SnGe2SiO8 (space group P2), neutral Si-on-Ge antisite (site 1 of 2), 24-atom cell, from the pure elements / MACE-MPA-0 (machine-learned potential) / E_form -2.66 eV
CuSe2 (space group Pa-3), neutral Cu vacancy, 24-atom cell, Se-rich / PET-MAD-S 1.6 (machine-learned potential) / E_form 0.51 eV
Sc2AlN3 (space group Immm, orthorhombic), neutral N monovacancy (site 1 of 2), 30-atom supercell, referenced to the pure elements / PET-OMat-S (machine-learned potential) / E_form 3.51 eV
Hf3TiO8 (space group I-42m, tetragonal), neutral Hf monovacancy (8-fold site), 24-atom supercell, referenced to the pure elements / SevenNet-l3i5 (machine-learned potential) / E_form 16.23 eV
montroydite (mercury monoxide) (space group Pnma, orthorhombic), neutral O monovacancy, 32-atom cell, Hg-rich growth conditions / PET-MAD-S 1.6 (machine-learned potential) (remark: doubtful: it includes the strain energy of another functional's geometry) / E_form 0.48 eV
IrO2 (space group P42/mnm), neutral Ir vacancy, 24-atom cell, O-rich / optB88-vdW / E_form -0.16 eV
Ag2Al5 (space group R-3m, rhombohedral), neutral Ag self-interstitial, 28-atom cell, Al-rich growth conditions / DFT (PBEsol) / E_form 3.02 eV
Zr3S2Se4 (space group P-3m1), neutral Se-on-Zr antisite (next to 6 Se), 36-atom cell, from the pure elements / SevenNet-l3i5+D3(BJ) (machine-learned potential) / E_form 4.67 eV
Cd2STe (space group R3m, rhombohedral), neutral Te-on-S antisite defect (site 1 of 2), 32-atom supercell, referenced to the pure elements / PBE+D4 (remark: doubtful: it includes the strain energy of another functional's geometry) / E_form 0.80 eV
trisodium bismuthide (space group Fm-3m, cubic), neutral Bi monovacancy, 32-atom cell, Bi-rich growth conditions / DFT (r2SCAN) (remark: doubtful) / E_form 2.86 eV
gamma-trisilicon tetranitride, neutral Si monovacancy (4-fold site), 28-atom cell, Si-rich growth conditions / PBE+D4 (remark: doubtful: it includes the strain energy of another functional's geometry) / E_form 10.23 eV
SnPt2Se6 (space group R-3, rhombohedral), neutral Pt-on-Se antisite defect, 36-atom supercell, referenced to the pure elements / PBE+D3(BJ) / E_form 1.02 eV